copper palladium fluoride (CuPdF4) (Pc, #7) by DFT-r2SCAN -> theoretical nonpolar reference bandgap 1.23 eV
zinc zirconium oxide (ZnZrO3) (R-3c, #167), electrons by HSE06 + spin-orbit coupling -> largest ratio of power factor to scattering time at room temperature with a thermopower of at least 100 μV/K in magnitude 3.0 ×10¹⁰ W/(m K² s), largest ratio of power factor to scattering time at 600 K with a thermopower of at least 100 μV/K in magnitude 8.0 ×10¹⁰ W/(m K² s)